Relaxed structures from a DFT study of interstitial C near the interface of SiO2 on the polar faces of 4H-SiC (model 3)

They can include metastable forms and reference structures, such as a clean host or a free molecule. Learned potentials proposed many of the starting structures, and made any amorphous part.

A periodic cell (C92H8O62Si119, charge -2), relaxed in r2SCAN:
281
Lattice="11.0972 0 0 -0.4268 11.089 0 -0.2774 0.1456 26.3739" pbc="T T T"
C 4.125 4.496 0.594
C 3.281 7.483 0.585
C 0.038 0.054 0.724
C 8.033 0.79 0.653
C 5.031 1.526 0.679
C 1.96 2.185 0.73
C 10.131 3.013 0.706
C 7.134 3.763 0.662
C 1.158 5.222 0.724
C 6.316 6.709 0.739
C 5.512 9.646 0.66
C 9.301 5.967 0.77
C 0.336 8.174 0.769
C 8.512 8.986 0.8
C 2.417 10.41 0.816
Si 3.718 2.751 1.223
Si 9.773 1.265 1.261
Si 6.738 2.026 1.3
Si 0.728 3.499 1.319
Si 8.851 4.242 1.306
Si 5.852 4.983 1.294
Si 2.868 5.738 1.259
Si 8.033 7.205 1.325
Si 5.019 7.942 1.293
Si 4.19 10.885 1.268
Si -0.102 6.457 1.351
Si 2.031 8.659 1.361
Si 10.232 9.447 1.391
Si 7.177 10.186 1.358
Si 1.627 0.545 1.599
C 3.725 2.759 3.144
C 9.732 1.277 3.179
C 6.73 2.021 3.181
C 0.75 3.498 3.206
C 8.858 4.236 3.192
C 5.863 4.981 3.175
C 2.887 5.73 3.159
C -0.095 6.461 3.228
C 8.021 7.218 3.204
C 5.015 7.942 3.18
C 2.042 8.668 3.24
C 7.168 10.165 3.222
C 4.172 10.888 3.176
C 10.179 9.428 3.261
C 1.617 0.544 3.384
Si 6.303 0.298 3.841
Si 8.443 2.51 3.828
Si 5.44 3.255 3.808
Si 2.462 4 3.816
Si 10.569 4.737 3.848
Si 7.584 5.476 3.823
Si 4.588 6.216 3.82
Si 6.73 8.433 3.837
Si 3.346 1.045 3.873
Si 0.315 1.792 3.894
Si 1.613 6.946 3.858
Si 9.729 7.699 3.865
Si 3.746 9.17 3.85
Si 0.769 9.889 3.933
Si 8.883 10.654 3.864
C 6.303 0.294 5.727
C 3.332 1.04 5.749
C 8.441 2.512 5.72
C 5.447 3.255 5.697
C 2.468 3.998 5.708
C 10.579 4.739 5.732
C 7.589 5.477 5.708
C 4.594 6.217 5.704
C 1.615 6.954 5.739
C 9.722 7.7 5.746
C 6.73 8.429 5.719
C 3.744 9.175 5.736
C 8.873 10.65 5.749
C 0.325 1.785 5.764
C 0.761 9.907 5.796
Si 5.879 4.985 6.333
Si 1.616 0.555 6.408
Si 9.719 1.287 6.384
Si 6.726 2.023 6.35
Si 3.745 2.767 6.358
Si 0.764 3.51 6.376
Si 8.872 4.244 6.355
Si 2.892 5.722 6.363
Si -0.094 6.47 6.376
Si 8.014 7.201 6.364
Si 5.024 7.937 6.358
Si 2.04 8.675 6.398
Si 10.147 9.417 6.41
Si 7.16 10.149 6.369
Si 4.174 10.893 6.386
C 9.724 1.283 8.25
C 6.724 2.019 8.222
C 3.739 2.761 8.22
C 0.769 3.506 8.246
C 8.883 4.248 8.226
C 5.884 4.985 8.197
C 2.89 5.725 8.234
C -0.093 6.484 8.247
C 8.017 7.202 8.238
C 5.023 7.937 8.226
C 7.16 10.141 8.245
C 1.613 0.559 8.295
C 2.031 8.685 8.267
C 10.149 9.422 8.292
C 4.165 10.891 8.26
Si 7.168 3.754 8.84
Si 4.178 4.475 8.848
Si 10.997 0.06 8.937
Si 8.013 0.784 8.862
Si 5.004 1.538 8.89
Si 2.053 2.292 8.935
Si 10.161 3.008 8.886
Si 1.168 5.237 8.884
Si 9.306 5.981 8.887
Si 6.307 6.709 8.866
Si 3.313 7.46 8.887
Si 0.337 8.195 8.946
Si 8.446 8.915 8.921
Si 5.446 9.655 8.892
Si 2.46 10.399 8.934
C 8.009 0.771 10.72
C 7.178 3.755 10.693
C 4.178 4.474 10.685
C 1.145 5.247 10.736
C 6.309 6.711 10.735
C 3.3 7.474 10.745
C -0.105 0.068 10.836
C 4.989 1.54 10.77
C 2.058 2.303 10.842
C 10.17 3 10.758
C 9.321 5.988 10.765
C 8.454 8.904 10.821
C 5.441 9.647 10.768
C 2.45 10.4 10.828
C 0.338 8.212 10.861
Si 6.725 2.024 11.289
Si 8.896 4.25 11.331
Si 5.863 4.976 11.318
Si 2.88 5.713 11.313
Si 9.676 1.301 11.421
Si 8.011 7.152 11.437
Si 5.001 7.902 11.401
Si 7.153 10.14 11.382
Si 4.168 10.891 11.415
Si 1.617 0.572 11.463
Si 3.763 2.829 11.531
Si 0.773 3.547 11.454
Si -0.067 6.481 11.481
Si 2.053 8.667 11.523
Si 10.148 9.437 11.513
C 3.08 5.437 12.982
C 6.737 1.983 13.092
C 5.9 4.946 13.121
C 8.941 4.259 13.154
C 7.137 10.11 13.246
C 1.61 0.598 13.344
C 9.624 1.303 13.324
C 0.742 3.543 13.345
C 8 7.107 13.349
C 4.997 7.855 13.273
C 4.183 10.863 13.3
C -0.077 6.508 13.396
C 3.825 2.76 13.544
C 2.063 8.701 13.486
C 10.139 9.463 13.464
Si 6.319 0.327 13.763
Si 6.711 8.346 13.829
Si 0.241 1.815 13.862
Si 8.306 2.65 13.854
Si 5.671 3.287 13.905
Si 10.555 4.773 13.914
Si 7.536 5.244 13.892
Si 4.567 6.064 13.894
Si 3.37 1.017 13.981
Si 9.675 7.683 13.999
Si 3.847 9.125 13.992
Si 8.774 10.674 13.979
Si 0.787 9.996 14.062
Si 2.432 3.979 14.184
Si 1.52 7.073 14.332
C 2.735 5.775 14.453
C 7.202 3.698 15.119
O 6.427 0.552 15.386
O -0.028 1.769 15.467
O 5.285 5.979 15.466
H 9.621 7.666 15.478
O 6.754 8.374 15.457
O 3.383 0.76 15.607
O 10.307 4.863 15.559
O 4.23 9.112 15.637
O 8.458 10.724 15.622
O 0.925 10.229 15.711
O 2.011 3.352 15.785
O 1.241 7.529 15.938
H 7.213 3.694 16.204
Si 7.108 11.127 16.438
Si 5.591 8.774 16.502
Si 0.901 2.491 16.574
Si 1.895 11.175 16.618
Si 4.802 6.121 16.981
Si 10.594 4.823 17.14
O 3.225 6.128 17.21
Si 1.787 6.81 17.276
O 6.311 9.995 17.307
O 1.536 1.267 17.42
O 7.889 1.232 17.463
O -0.129 3.301 17.547
O 5.346 7.561 17.543
O 0.768 5.641 17.658
O 2.653 10.43 17.838
O 5.387 4.893 17.86
O 9.392 5.516 18.009
O 1.821 7.741 18.614
Si 7.559 1.684 18.948
O 6.967 3.185 19.019
Si 5.648 4.104 19.219
Si 2.529 10.487 19.442
Si 9.607 6.237 19.451
O 10.456 7.634 19.507
O 6.506 0.679 19.693
O 4.41 3.149 19.654
O 8.947 1.644 19.794
Si 0.859 8.187 19.824
O 1.116 9.799 19.919
O 8.131 6.603 19.991
O 3.8 9.601 19.951
O 3.025 0.902 20.077
O 10.383 5.136 20.381
O 5.925 5.177 20.406
O 5.851 7.841 20.534
Si 3.807 2.142 20.772
Si 6.738 6.516 20.79
Si 4.746 8.906 21.052
Si 6.252 0.575 21.298
O 1.256 7.62 21.305
Si 9.01 1.69 21.395
O 4.991 1.505 21.685
O 2.892 3.01 21.786
Si 10.33 4.47 21.844
O 5.565 10.131 21.759
O 9.368 3.176 21.884
O 10.106 0.661 21.985
O 7.574 1.204 21.998
O 2.755 5.677 22.109
O 3.777 8.1 22.062
Si 2.433 7.253 22.344
O 7.107 6.389 22.372
O 0.667 4.104 22.469
Si 2.271 4.226 22.639
O 9.645 5.555 22.808
O 8.745 9.634 23.241
Si 8.249 6.001 23.433
Si 9.5 11.059 23.426
O 2.006 7.57 23.912
O -0.125 11.028 24.091
O 2.695 4.182 24.221
O 8.665 7.284 24.306
Si 8.059 8.747 24.409
O 9.029 0.827 24.452
O 7.747 4.924 24.499
O 6.452 8.625 24.502
O 7.154 2.434 24.648
O 5.269 4.108 24.598
O 3.964 9.102 24.68
O 5.956 11.108 24.654
O 4.092 6.397 24.75
Si 3.916 4.815 25.106
Si 3.182 7.72 25.068
Si 7.594 0.993 25.179
Si 6.751 3.873 25.19
Si 5.386 9.676 25.183
Si 0.822 0.393 25.545
O 1.364 1.967 25.68
O 8.539 9.449 25.773
O 1.748 10.55 25.763
H 4.761 1.655 25.955
H 9.887 3.18 25.982
H 0.831 5.364 25.999
H 6.054 6.853 26.019
H 0.06 8.332 26.045
H 9.06 6.125 26.056

A periodic cell (C92H8O62Si119, charge -1, net moment 1 μB), relaxed in r2SCAN:
281
Lattice="11.0972 0 0 -0.4268 11.089 0 -0.2774 0.1456 26.3739" pbc="T T T"
C 4.127 4.495 0.59
C 3.281 7.483 0.581
C 0.039 0.053 0.723
C 8.033 0.789 0.651
C 5.032 1.525 0.676
C 1.961 2.185 0.727
C 10.131 3.012 0.704
C 7.135 3.762 0.661
C 1.157 5.222 0.722
C 6.315 6.709 0.738
C 5.513 9.645 0.657
C 9.301 5.965 0.773
C 0.335 8.173 0.768
C 8.512 8.987 0.8
C 2.417 10.41 0.816
Si 3.718 2.75 1.217
Si 9.773 1.264 1.256
Si 6.739 2.026 1.294
Si 0.728 3.498 1.314
Si 8.851 4.241 1.303
Si 5.853 4.982 1.289
Si 2.868 5.737 1.251
Si -0.102 6.456 1.348
Si 8.033 7.205 1.32
Si 5.019 7.941 1.288
Si 4.191 10.884 1.262
Si 2.031 8.659 1.356
Si 10.232 9.447 1.387
Si 7.176 10.186 1.355
Si 1.627 0.544 1.596
C 3.724 2.758 3.141
C 9.73 1.276 3.178
C 6.729 2.02 3.179
C 0.747 3.498 3.204
C 8.857 4.235 3.193
C 5.862 4.98 3.173
C 2.886 5.729 3.156
C -0.096 6.46 3.228
C 8.019 7.218 3.202
C 5.013 7.942 3.178
C 2.04 8.668 3.238
C 7.166 10.165 3.222
C 4.171 10.887 3.175
C 10.178 9.428 3.26
C 1.615 0.543 3.383
Si 6.301 0.298 3.836
Si 8.441 2.509 3.823
Si 5.439 3.254 3.801
Si 2.459 3.999 3.808
Si 10.566 4.735 3.842
Si 7.582 5.476 3.817
Si 4.586 6.215 3.812
Si 6.728 8.433 3.831
Si 3.744 9.169 3.843
Si 3.344 1.044 3.866
Si 0.312 1.791 3.887
Si 1.611 6.945 3.852
Si 9.726 7.698 3.859
Si 0.767 9.889 3.927
Si 8.881 10.654 3.859
C 6.3 0.294 5.726
C 3.329 1.038 5.746
C 8.438 2.512 5.72
C 5.444 3.255 5.695
C 2.463 3.997 5.705
C 10.574 4.739 5.732
C 7.587 5.477 5.707
C 4.591 6.217 5.701
C 1.611 6.953 5.737
C 9.718 7.7 5.744
C 6.727 8.429 5.719
C 3.741 9.174 5.734
C 8.869 10.649 5.748
C 0.321 1.784 5.762
C 0.758 9.905 5.795
Si 6.723 2.024 6.343
Si 3.74 2.765 6.346
Si 8.867 4.244 6.349
Si 5.876 4.985 6.323
Si 5.021 7.937 6.349
Si 1.612 0.554 6.399
Si 9.715 1.286 6.377
Si 0.759 3.508 6.365
Si 2.889 5.721 6.351
Si -0.099 6.469 6.366
Si 8.01 7.201 6.357
Si 2.037 8.674 6.389
Si 10.143 9.417 6.403
Si 7.157 10.149 6.362
Si 4.171 10.892 6.377
C 9.718 1.282 8.249
C 6.718 2.021 8.222
C 3.731 2.758 8.214
C 0.761 3.503 8.242
C 8.876 4.249 8.228
C 5.88 4.987 8.193
C 2.885 5.724 8.231
C -0.099 6.483 8.243
C 8.013 7.203 8.239
C 5.021 7.937 8.225
C 7.156 10.141 8.245
C 1.607 0.557 8.292
C 2.027 8.684 8.265
C 10.145 9.42 8.291
C 4.16 10.889 8.257
Si 7.159 3.757 8.835
Si 4.177 4.47 8.825
Si 10.99 0.059 8.93
Si 8.007 0.785 8.856
Si 4.998 1.536 8.876
Si 2.043 2.29 8.924
Si 10.153 3.007 8.88
Si 1.158 5.234 8.863
Si 9.301 5.981 8.882
Si 6.305 6.709 8.859
Si 3.313 7.462 8.871
Si 0.331 8.194 8.937
Si 8.442 8.915 8.916
Si 5.443 9.656 8.883
Si 2.454 10.4 8.922
C 7.998 0.774 10.719
C 7.162 3.763 10.699
C 4.182 4.461 10.669
C 1.142 5.242 10.723
C 6.308 6.711 10.74
C 3.306 7.472 10.743
C 10.982 0.066 10.836
C 4.981 1.538 10.759
C 2.045 2.299 10.84
C 10.159 3.001 10.758
C 9.32 5.99 10.769
C 8.448 8.905 10.824
C 5.437 9.647 10.769
C 2.445 10.399 10.821
C 0.335 8.209 10.861
Si 2.893 5.705 11.224
Si 6.713 2.026 11.278
Si 8.884 4.251 11.323
Si 5.851 4.984 11.314
Si 9.664 1.3 11.417
Si 8.012 7.156 11.437
Si 5.007 7.906 11.395
Si 7.148 10.144 11.378
Si 4.161 10.892 11.403
Si 1.605 0.566 11.455
Si 3.75 2.812 11.508
Si 0.76 3.541 11.452
Si -0.066 6.476 11.473
Si 2.049 8.672 11.505
Si 10.143 9.437 11.511
C 2.85 5.325 12.899
C 6.711 2 13.083
C 8.899 4.266 13.148
C 5.804 4.978 13.139
C 7.128 10.12 13.246
C 1.595 0.588 13.339
C 9.598 1.299 13.324
C 5 7.869 13.279
C 4.177 10.873 13.292
C 0.69 3.518 13.352
C -0.053 6.489 13.405
C 7.998 7.11 13.364
C 3.802 2.756 13.522
C 2.072 8.698 13.468
C 10.134 9.457 13.468
Si 6.311 0.341 13.761
Si 6.723 8.37 13.842
Si 0.211 1.792 13.864
Si 8.279 2.653 13.852
Si 5.632 3.283 13.906
Si 10.519 4.762 13.919
Si 7.503 5.255 13.89
Si 3.351 1.012 13.968
Si 4.657 6.154 14.031
Si 9.691 7.676 14.011
Si 3.844 9.151 13.987
Si 8.765 10.672 13.985
Si 0.783 9.987 14.063
Si 2.389 3.919 14.164
C 2.859 5.742 14.312
Si 1.57 7.063 14.289
C 7.163 3.709 15.111
O 6.429 0.578 15.379
O -0.031 1.743 15.472
H 9.646 7.657 15.491
O 6.732 8.393 15.471
O 3.376 0.773 15.594
O 10.273 4.853 15.561
O 5.333 6.04 15.554
O 4.215 9.126 15.63
O 8.449 10.727 15.624
O 0.947 10.204 15.711
O 1.983 3.371 15.771
O 1.328 7.455 15.893
H 7.174 3.716 16.196
Si 7.107 11.159 16.441
Si 5.572 8.816 16.518
Si 0.889 2.481 16.574
Si 1.907 11.171 16.617
Si 10.576 4.814 17.144
Si 4.83 6.16 17.074
O 3.244 6.079 17.188
Si 1.809 6.772 17.277
O 6.295 10.037 17.307
O 1.548 1.268 17.411
O 7.898 1.263 17.457
O -0.142 3.29 17.54
O 0.771 5.62 17.631
O 5.304 7.631 17.588
O 2.679 10.434 17.827
O 5.442 4.952 17.936
O 9.392 5.517 18.015
O 1.837 7.724 18.59
Si 7.58 1.692 18.957
O 6.998 3.197 19.033
Si 5.685 4.109 19.276
Si 2.554 10.487 19.436
Si 9.613 6.239 19.461
O 10.475 7.629 19.486
O 6.522 0.685 19.688
O 4.436 3.152 19.661
O 8.971 1.638 19.792
Si 0.877 8.18 19.81
O 3.82 9.595 19.939
O 1.138 9.79 19.89
O 8.139 6.606 19.999
O 3.045 0.903 20.063
O 10.394 5.138 20.382
O 5.96 5.159 20.477
O 5.855 7.826 20.533
Si 3.823 2.139 20.774
Si 6.759 6.521 20.824
Si 4.76 8.902 21.051
Si 6.268 0.572 21.295
O 1.276 7.612 21.285
Si 9.028 1.688 21.397
O 5.004 1.497 21.683
O 5.585 10.126 21.748
O 2.905 3.008 21.78
Si 10.343 4.47 21.848
O 9.379 3.178 21.88
O 10.119 0.656 21.986
O 7.588 1.206 21.992
O 2.767 5.675 22.104
O 3.784 8.104 22.058
Si 2.443 7.25 22.34
O 7.139 6.427 22.399
O 0.681 4.098 22.462
Si 2.283 4.223 22.637
O 9.666 5.559 22.812
O 8.748 9.63 23.241
Si 9.505 11.055 23.427
Si 8.277 6.008 23.453
O 2.009 7.571 23.903
O -0.121 11.02 24.092
O 2.706 4.177 24.217
O 8.692 7.286 24.333
O 9.034 0.829 24.448
Si 8.067 8.745 24.414
O 7.77 4.918 24.502
O 6.46 8.615 24.505
O 7.152 2.43 24.646
O 5.282 4.122 24.593
O 5.964 11.101 24.648
O 4.092 6.399 24.747
O 3.969 9.101 24.675
Si 3.923 4.816 25.102
Si 3.182 7.722 25.062
Si 7.597 0.99 25.174
Si 6.761 3.873 25.187
Si 5.393 9.671 25.179
Si 0.825 0.391 25.543
O 1.366 1.966 25.679
O 8.536 9.461 25.776
O 1.75 10.548 25.763
H 4.762 1.654 25.952
H 9.885 3.18 25.98
H 0.827 5.364 25.996
H 6.053 6.852 26.017
H 0.058 8.33 26.044
H 9.062 6.123 26.06

A periodic cell (C92H8O62Si119, charge -1, net moment 1 μB), relaxed in r2SCAN:
281
Lattice="11.0972 0 0 -0.4268 11.089 0 -0.2774 0.1456 26.3739" pbc="T T T"
C 4.123 4.494 0.591
C 3.277 7.482 0.585
C 0.036 0.052 0.726
C 8.03 0.787 0.655
C 5.029 1.523 0.68
C 1.957 2.183 0.73
C 10.128 3.01 0.708
C 7.133 3.761 0.663
C 1.154 5.22 0.725
C 6.312 6.707 0.741
C 5.51 9.643 0.661
C 9.297 5.964 0.774
C 0.332 8.172 0.771
C 8.508 8.984 0.803
C 2.414 10.408 0.819
Si 3.715 2.749 1.219
Si 9.77 1.262 1.259
Si 6.736 2.025 1.297
Si 0.725 3.496 1.317
Si 8.848 4.24 1.306
Si 5.85 4.98 1.291
Si 2.865 5.735 1.254
Si 8.029 7.203 1.324
Si 5.015 7.94 1.291
Si 4.188 10.883 1.266
Si -0.105 6.455 1.351
Si 2.027 8.657 1.36
Si 10.228 9.445 1.389
Si 7.173 10.184 1.358
Si 1.624 0.543 1.599
C 3.721 2.757 3.144
C 9.727 1.274 3.182
C 6.726 2.018 3.183
C 0.745 3.495 3.208
C 8.854 4.233 3.196
C 5.859 4.978 3.176
C 2.883 5.727 3.16
C -0.099 6.458 3.231
C 8.016 7.216 3.206
C 5.01 7.94 3.182
C 2.037 8.666 3.242
C 7.164 10.163 3.225
C 4.168 10.886 3.178
C 10.174 9.425 3.263
C 1.612 0.541 3.386
Si 6.298 0.296 3.839
Si 8.438 2.507 3.826
Si 5.436 3.253 3.805
Si 2.457 3.997 3.811
Si 10.564 4.734 3.845
Si 7.578 5.474 3.821
Si 4.583 6.213 3.816
Si 6.725 8.431 3.835
Si 3.742 9.168 3.847
Si 3.341 1.042 3.869
Si 0.309 1.789 3.891
Si 1.608 6.942 3.855
Si 9.723 7.696 3.863
Si 0.764 9.886 3.929
Si 8.878 10.652 3.862
C 6.298 0.292 5.73
C 8.435 2.509 5.723
C 5.441 3.252 5.7
C 2.461 3.994 5.709
C 10.572 4.736 5.735
C 7.583 5.474 5.712
C 4.588 6.215 5.706
C 1.609 6.95 5.741
C 9.716 7.696 5.749
C 6.725 8.427 5.722
C 3.739 9.172 5.737
C 3.326 1.036 5.75
C 0.319 1.781 5.766
C 0.755 9.902 5.797
C 8.867 10.647 5.752
Si 6.72 2.021 6.347
Si 5.872 4.982 6.33
Si 1.609 0.55 6.401
Si 9.712 1.283 6.381
Si 3.738 2.763 6.351
Si 0.757 3.505 6.368
Si 8.865 4.241 6.352
Si 2.886 5.718 6.356
Si -0.101 6.466 6.372
Si 8.007 7.198 6.361
Si 5.019 7.936 6.353
Si 2.034 8.672 6.391
Si 10.141 9.413 6.406
Si 7.154 10.146 6.367
Si 4.168 10.89 6.381
C 6.716 2.018 8.226
C 3.729 2.755 8.22
C 0.76 3.5 8.245
C 8.875 4.246 8.231
C 5.875 4.983 8.203
C 2.882 5.721 8.237
C -0.101 6.479 8.25
C 8.01 7.2 8.243
C 5.02 7.937 8.227
C 7.155 10.139 8.249
C 1.605 0.552 8.294
C 9.716 1.28 8.254
C 2.025 8.682 8.265
C 10.143 9.416 8.294
C 4.158 10.888 8.262
Si 7.16 3.752 8.838
Si 4.171 4.467 8.835
Si 10.988 0.054 8.932
Si 8.005 0.782 8.861
Si 4.997 1.534 8.882
Si 2.041 2.283 8.922
Si 10.152 3.004 8.883
Si 1.156 5.228 8.87
Si 9.297 5.978 8.886
Si 6.301 6.708 8.865
Si 3.312 7.462 8.869
Si 0.331 8.191 8.941
Si 8.439 8.912 8.92
Si 5.442 9.655 8.889
Si 2.453 10.395 8.928
C 7.997 0.774 10.725
C 7.166 3.757 10.699
C 4.17 4.456 10.687
C 1.138 5.229 10.736
C 6.303 6.71 10.743
C 3.303 7.472 10.733
C 10.98 0.061 10.838
C 4.98 1.537 10.77
C 2.043 2.288 10.836
C 10.16 2.997 10.765
C 9.315 5.985 10.77
C 8.447 8.902 10.828
C 5.436 9.649 10.773
C 2.445 10.392 10.83
C 0.335 8.203 10.864
Si 2.877 5.707 11.223
Si 6.715 2.026 11.29
Si 8.885 4.249 11.331
Si 5.857 4.98 11.318
Si 9.664 1.296 11.419
Si 0.761 3.527 11.448
Si 8.008 7.154 11.443
Si 5.005 7.908 11.408
Si 7.149 10.143 11.385
Si 4.161 10.889 11.414
Si 1.603 0.556 11.455
Si 3.745 2.803 11.501
Si -0.075 6.473 11.474
Si 2.051 8.659 11.516
Si 10.143 9.431 11.514
C 3.15 5.744 12.918
C 6.711 2 13.097
C 5.876 4.96 13.129
C 8.924 4.26 13.158
C 1.596 0.58 13.339
C 9.608 1.305 13.326
C 5.032 7.908 13.288
C 7.142 10.13 13.251
C 4.174 10.887 13.305
C 0.736 3.526 13.355
C -0.066 6.487 13.395
C 8.004 7.113 13.366
C 3.769 2.803 13.527
C 2.078 8.673 13.489
C 10.141 9.457 13.471
Si 6.317 0.341 13.773
Si 0.223 1.787 13.857
Si 8.285 2.654 13.861
Si 5.649 3.305 13.917
Si 10.535 4.763 13.919
Si 7.528 5.254 13.903
Si 4.641 6.139 13.919
Si 6.735 8.381 13.851
Si 3.344 1.027 13.964
Si 9.689 7.677 14.008
Si 3.855 9.149 14.001
Si 8.775 10.676 13.989
Si 0.793 9.971 14.066
Si 2.349 3.869 14.323
C 2.78 5.66 14.339
Si 1.543 7.019 14.301
C 7.184 3.712 15.128
O 6.432 0.568 15.393
O -0.027 1.753 15.466
O 5.314 6.048 15.485
H 9.652 7.651 15.488
O 6.757 8.404 15.479
O 3.347 0.813 15.597
O 10.311 4.843 15.565
O 4.228 9.138 15.643
O 8.46 10.732 15.629
O 0.955 10.197 15.713
O 1.971 3.359 15.876
O 1.307 7.435 15.904
H 7.199 3.705 16.213
Si 5.587 8.805 16.521
Si 7.114 11.147 16.45
Si 0.842 2.449 16.626
Si 1.904 11.167 16.619
Si 4.834 6.142 17.01
Si 10.579 4.814 17.155
O 3.249 6.066 17.185
Si 1.815 6.755 17.282
O 6.307 10.025 17.321
O 1.506 1.228 17.437
O 7.91 1.254 17.462
O -0.188 3.277 17.566
O 5.32 7.599 17.566
O 0.79 5.588 17.65
O 2.7 10.445 17.822
O 5.447 4.919 17.864
O 9.397 5.54 18.006
O 1.842 7.715 18.589
Si 7.585 1.696 18.957
O 7.002 3.201 19.02
Si 5.683 4.115 19.228
Si 2.565 10.495 19.431
Si 9.615 6.254 19.458
O 10.481 7.64 19.483
O 4.437 3.158 19.633
O 6.527 0.692 19.69
O 8.974 1.647 19.796
Si 0.885 8.185 19.805
O 3.828 9.603 19.937
O 1.149 9.795 19.877
O 8.142 6.624 19.994
O 3.052 0.912 20.055
O 10.389 5.145 20.374
O 5.945 5.185 20.415
O 5.864 7.846 20.544
Si 3.828 2.155 20.758
Si 6.754 6.526 20.806
Si 4.763 8.916 21.057
Si 6.268 0.588 21.297
O 1.278 7.624 21.284
Si 9.029 1.696 21.401
O 5.008 1.521 21.674
O 2.908 3.027 21.759
Si 10.345 4.48 21.843
O 5.578 10.145 21.757
O 9.386 3.184 21.883
O 10.115 0.659 21.991
O 7.588 1.219 21.996
O 2.775 5.688 22.102
O 3.783 8.12 22.061
Si 2.445 7.262 22.34
O 7.126 6.391 22.382
O 0.686 4.113 22.453
Si 2.288 4.235 22.627
O 9.666 5.568 22.805
O 8.741 9.632 23.243
Si 8.269 5.999 23.442
Si 9.499 11.055 23.43
O 2.006 7.576 23.904
O -0.126 11.018 24.096
O 2.709 4.178 24.208
O 8.672 7.282 24.321
Si 8.057 8.743 24.412
O 9.03 0.828 24.453
O 7.777 4.908 24.498
O 6.45 8.616 24.504
O 5.284 4.129 24.594
O 7.144 2.427 24.651
O 3.961 9.105 24.682
O 5.959 11.101 24.653
O 4.088 6.402 24.751
Si 3.922 4.818 25.101
Si 3.177 7.724 25.066
Si 7.593 0.989 25.179
Si 6.76 3.873 25.188
Si 5.386 9.672 25.183
Si 0.821 0.39 25.546
O 1.362 1.965 25.682
O 8.532 9.452 25.776
O 1.745 10.546 25.767
H 4.76 1.652 25.955
H 9.883 3.179 25.984
H 0.825 5.361 26
H 6.05 6.852 26.02
H 0.056 8.33 26.047
H 9.057 6.122 26.06
